the (1 0 1) ordered CdSnAs1.5P0.5 surface (C2) was studied in HSE06, as a correction to r²SCAN+rVV10, where its ionisation potential at the HSE06 level equals 5.20 eV and its E_vac − EC (HSE06) equals 4.54 eV.
Within HSE06, as a correction to r²SCAN+rVV10, the (1 1 -1) LuYO4 surface (Cm) is found to have an ionisation potential at the HSE06 level of 6.67 eV and an E_vac − EC (HSE06) of 0.82 eV.
Within HSE06, as a correction to r²SCAN+rVV10, the (1 1 1) ZnCu2SiTe2Se2 surface (C2) (remark: from the mean of two faces 0.5 eV apart) is found to have an ionisation potential at the HSE06 level of 5.94 eV and an E_vac − EC (HSE06) of 4.38 eV.
Within HSE06, as a correction to r²SCAN+rVV10, the (100) surface of Zn2BeO3 (Imm2) is found to have an ionisation potential at the HSE06 level of 6.90 eV and a HSE06 electron affinity of the most stable surface of 3.31 eV.
the (1 0 0) ZnCu2SiTe2S2 surface (C2) was studied in HSE06, as a correction to r²SCAN+rVV10, where its ionisation potential at the HSE06 level equals 5.03 eV and its HSE06 electron affinity of the most stable surface equals 3.20 eV.
Within HSE06, as a correction to r²SCAN+rVV10, the (001) surface of SbS2 (C2/m) is found to have an ionisation potential at the HSE06 level of 5.40 eV and an E_vac − EC (HSE06) of 3.77 eV.
Within HSE06, as a correction to r²SCAN+rVV10, the (110) surface of MgGa2SiN4 (I-42m) (remark: from the mean of two faces 0.9 eV apart) is found to have an ionisation potential at the HSE06 level of 6.58 eV and an E_vac − EC (HSE06) of 2.53 eV.
Within HSE06, as a correction to r²SCAN, the (10-10) SrGe4O9 surface (P321) (atoms: as cut) is found to have an ionisation potential at the HSE06 level of 7.77 eV and an E_vac − EC (HSE06) of 2.55 eV.
the (0 1 0) PtGeSe surface (Pca21) was studied in HSE06, as a correction to r²SCAN+rVV10, where its ionisation potential at the HSE06 level equals 5.88 eV and its HSE06 electron affinity of the most stable surface equals 4.79 eV.
Within HSE06, as a correction to r²SCAN+U+rVV10, the (0 1 0) V2NiO6 surface (P-1) is found to have an ionisation potential at the HSE06 level of 8.57 eV and an E_vac − EC (HSE06) of 5.36 eV.
The (010) surface of MgIn2GeN4 (Pc) was studied in HSE06, as a correction to r²SCAN+rVV10, where its ionisation potential at the HSE06 level equals 5.74 eV and its HSE06 electron affinity of the most stable surface equals 3.43 eV.
the (1 1 0) MgTe surface (F-43m) was studied in HSE06, as a correction to r²SCAN+rVV10, where its ionisation potential at the HSE06 level equals 6.35 eV and its HSE06 electron affinity of the most stable surface equals 3.03 eV.